First-principles data

Calculations on a free-standing 2.97 nm thick (110) film of Al2Au in Fm-3m (14-atomic-layer-thick film) with PBEsol on rescaled r2SCAN geometries yield an electronic density of states at the Fermi energy, N(EF) of 0.340 states/(eV atom).
Calculations on a free-standing 0.94 nm diameter [111] nanowire of OsSi in Pm-3m (28-atom Os14Si14 repeat unit) with PBEsol + non-self-consistent spin-orbit coupling on rescaled r2SCAN geometries yield an electronic density of states at the Fermi energy, N(EF) of 0.850 states/(eV atom).
Calculations on randomly placed Cu atoms on Al sites in Al3Sc in Pm-3m (5.8 per 100 lattice sites, or 8% of the Al sites) with r2SCAN on PBEsol geometries yield an electronic density of states at the Fermi energy, N(EF) of 0.31 states/(eV atom).
With r2SCAN on PBEsol geometries, we obtain for randomly placed Cl atoms on Cu sites in CuAl in C2/m (6.0 per 100 lattice sites, or 12% of the Cu sites) (remark: the lattice partly rebuilt itself on relaxing) an electronic density of states at the Fermi energy, N(EF) of 0.23 states/(eV atom).
With PBEsol, we obtain for randomly placed interstitial F atoms in Ta in Im-3m (N_defects/N_sites = 12.0/100) (remark: not fully relaxed) an electronic density of states at the Fermi energy, N(EF) of 0.88 states/(eV atom).
With LDA on PBEsol geometries, we obtain for randomly placed Ru atoms on Cu sites in Cu in Fm-3m (N_defects/N_sites = 12.0/100) an electronic density of states at the Fermi energy, N(EF) of 0.53 states/(eV atom).
With r2SCAN on PBEsol geometries, we obtain for randomly placed Ag atoms on Ni sites in NiSi in Pnma (6.2 per 100 lattice sites, or 12% of the Ni sites) an electronic density of states at the Fermi energy, N(EF) of 0.30 states/(eV atom).
With r2SCAN on PBEsol geometries, we obtain for randomly placed S atoms on Mo sites in Mo in Im-3m (N_defects/N_sites = 12.0/100) an electronic density of states at the Fermi energy, N(EF) of 0.62 states/(eV atom).
With r2SCAN on PBEsol geometries, we obtain for Ni48Al12C40 as a non-crystalline solid (amorphized by a melt-quench cycle) (remark: some light atoms bonded to each other; not fully relaxed; a learned potential made the glass) a Fermi-level density of states of 0.38 states/(eV atom).
With RPBE on rescaled r2SCAN geometries, we obtain for a free-standing 0.44 nm thick (110) film of Al3Ru2 in I4/mmm (2-atomic-layer-thick film) (remark: functionals differ widely on its moments) an electronic density of states at the Fermi energy, N(EF) of 0.891 states/(eV atom).
Calculations on a free-standing 0.65 nm diameter [0001] nanowire of Re in P63/mmc (10 atoms per unit cell) with PBEsol on rescaled r2SCAN geometries yield an electronic density of states at the Fermi energy, N(EF) of 0.837 states/(eV atom).
Calculations on a free-standing 1.86 nm diameter [2-1-10] nanowire of WC in P-6m2 (76-atom W38C38 repeat unit) with PBEsol on rescaled r2SCAN geometries yield an electronic density of states at the Fermi energy, N(EF) of 0.403 states/(eV atom).